DFT results

## h-boron nitride, carbon–aluminum complex (CB–AlB), at the measured lattice, charge -1
r²SCAN results
remark: such values missed their lab check, which had only other elements
initial-state B 1s binding-energy shift from the perfect crystal (one atom 2.2 Å from the defect's centre, the lower in value of 2 sorts there): -0.55 eV
initial-state B 1s binding-energy shift from the perfect crystal (one atom 2.2 Å from the defect's centre, the higher in value of 2 sorts there): -0.25 eV
initial-state B 1s binding-energy shift from the perfect crystal (one atom 2.7 Å from the defect's centre): -2.24 eV
initial-state B 1s binding-energy shift from the perfect crystal (one atom 3.0 Å from the defect's centre): -1.04 eV
initial-state B 1s binding-energy shift from the perfect crystal (one atom 3.1 Å from the defect's centre): -1.06 eV
initial-state B 1s binding-energy shift from the perfect crystal (one atom 3.4 Å from the defect's centre): -1.15 eV